According to LDA on r²SCAN+rVV10 geometries, a vacuum-separated HfO2 (-111) slab containing 6 cation layers and constructed from the monoclinic structure (space group P21/c) (bare, doped with 1 N for O and 1 F for O per 44 Å² cell, dopants in the second cation layer) (remark: the same calculation in r2SCAN+rVV10 missed its lab check) has a segregation energy from the film's middle (negative if favorable) of -0.131 eV per N.